First-principles data

| Formula | Space group | Case | Method | Result |
|---|---|---|---|---|
| Pt2Al3 | P-3m1 | freestanding 0.44-nm-diameter nanowire oriented along the [0001] direction, 5 atoms per repeat, as Al3Pt2 | PBEsol + non-self-consistent spin-orbit coupling on rescaled r2SCAN geometries | g(EF), electronic density of states per atom at the Fermi level 0.165 states/(eV atom) |
| TiSi2 | Fddd | unsupported (001) film with a thickness of 2.98 nm, made, with a the shortest axis and c the longest, 14 atomic layers, with 5.1 F atoms/nm² adsorbed in an ordered layer on the top face | RPBE on rescaled r2SCAN geometries | Fermi-level DOS normalized per conductor atom 0.420 states/(eV atom) |